First-principles data

DFT (r2SCAN) run on CoRh (space group P-3m1) finished: calculated density = 10.71 g/cm³, avg. NN distance rNN = 2.503 Å, unit-cell parameter a = 2.636 Å, c-axis lattice parameter = 8.341 Å, average distance from the Rh site to its 12 nearest neighbors = 2.649 Å
DFT (r2SCAN) run on BeHgPbSe4 (space group I-4) finished: calculated density = 6.413 g/cm³, avg. NN distance rNN = 2.369 Å, unit-cell parameter a = 5.945 Å, c-axis lattice parameter = 10.73 Å, average distance from the Pb site to its 4 nearest neighbors = 2.665 Å